Computed values

At the r2SCAN meta-GGA level, a Nb_{Si} center in beta-silicon nitride (μ_tot(q = 0) = 1 μB, μ_tot(q = -1) = 2 μB) (remark: such values missed their lab check) shows an E_rel (q = 0, from the q = -1 geometry) of 0.79 eV, a Huang–Rhys factor S for relaxation in charge state 0 from the geometry of charge state -1 of 18, a ħΩ (charge 0, 0/-1 configuration coordinate) of 36 meV, an E_rel (q = -1, from the q = 0 geometry) of 0.79 eV, a Huang–Rhys factor S for relaxation in charge state -1 from the geometry of charge state 0 of 17 and a ħΩ (charge -1, 0/-1 configuration coordinate) of 37 meV.
According to r2SCAN meta-GGA, an As_{Hf} center in monoclinic hafnium oxide [P21/c] (μ_tot(q = 0) = 1 μB, μ_tot(q = -1) = 0 μB) (remark: one charge is never the lowest (negative U); such values missed their lab check) has an E_rel (q = 0, from the q = -1 geometry) of 0.86 eV, a Huang–Rhys factor S for relaxation in charge state 0 from the geometry of charge state -1 of 19, a ħΩ (charge 0, 0/-1 configuration coordinate) of 36 meV, an E_rel (q = -1, from the q = 0 geometry) of 1.06 eV, a Huang–Rhys factor S for relaxation in charge state -1 from the geometry of charge state 0 of 24 and a ħΩ (charge -1, 0/-1 configuration coordinate) of 38 meV.
At the HISS level, a Zn_{Si} center in alpha-quartz silica (μ_tot(q = +2) = 2 μB, μ_tot(q = +1) = 1 μB) (remark: it has rearranged away from the named sites; the same atoms are lower as another defect; the spin is unsure; such values missed their lab check) shows an E_rel (q = +2, from the q = +1 geometry) of 1.44 eV, a Huang–Rhys factor S for relaxation in charge state +2 from the geometry of charge state +1 of 56, a ħΩ (charge +2, +2/+1 configuration coordinate) of 21 meV, an E_rel (q = +1, from the q = +2 geometry) of 1.76 eV, a Huang–Rhys factor S for relaxation in charge state +1 from the geometry of charge state +2 of 63 and a ħΩ (charge +1, +2/+1 configuration coordinate) of 23 meV.
According to HSE06 hybrid DFT, a Ga_{i} center in IGZO [P2/m] (cation-ordered structure, total magnetic moment 0 μB for q = +3 and 1 μB for q = +2, metastable configuration at q = +3) (remark: the same atoms are lower as another defect; one charge is never the lowest (negative U); such values missed their lab check) has an E_rel (q = +3, from the q = +2 geometry) of 1.03 eV, a Huang–Rhys factor S for relaxation in charge state +3 from the geometry of charge state +2 of 26, a ħΩ (charge +3, +3/+2 configuration coordinate) of 34 meV, a ħΩ (charge +2, +3/+2 configuration coordinate) of 31 meV and a PL band width W(0 K) for hole capture by the +2 state of 0.51 eV.
At the HSE06 hybrid DFT level, the C_{i}–O_{i} center in diamond cubic silicon [Fd-3m] (μ_tot(q = +1) = 1 μB, μ_tot(q = 0) = 0 μB) (remark: such values missed their lab check) shows an E_rel (q = +1, from the q = 0 geometry) of 0.10 eV, a Huang–Rhys factor S for relaxation in charge state +1 from the geometry of charge state 0 of 2.7, a ħΩ (charge +1, +1/0 configuration coordinate) of 36 meV, an E_rel (q = 0, from the q = +1 geometry) of 0.10 eV, a Huang–Rhys factor S for relaxation in charge state 0 from the geometry of charge state +1 of 2.7 and a ħΩ (charge 0, +1/0 configuration coordinate) of 38 meV.
At the HISS level, Tc on Si's site in 4H-SiC [P63mc] (on the hexagonal site of Si, net spin 1 μB at charge 0 and 0 μB at charge -1) (remark: such values missed their lab check) shows an E_rel (q = 0, from the q = -1 geometry) of 0.28 eV, a Huang–Rhys factor S for relaxation in charge state 0 from the geometry of charge state -1 of 3.6, a ħΩ (charge 0, 0/-1 configuration coordinate) of 66 meV, an E_rel (q = -1, from the q = 0 geometry) of 0.27 eV, a Huang–Rhys factor S for relaxation in charge state -1 from the geometry of charge state 0 of 3.5 and a ħΩ (charge -1, 0/-1 configuration coordinate) of 65 meV.